DFT results

unpassivated a-HfO2 slab without adsorbates, reaction Hf(NMe2)4 → Hf(NMe2)3* + NMe2* (Hf(NMe2)4 = tetrakis(dimethylamido)hafnium) at a full inhibitor layer of butanethiol (bound by BuSH → C4H9S* + H*; 0.8 per nm²), 1.19 nm² periodic slab model
functional: optB88-vdW//r²SCAN+rVV10
remark: not checked against measurements; one patch of a glass that a learned potential made
energy change of reaction from isolated reactants to adsorbed products: -2.34 eV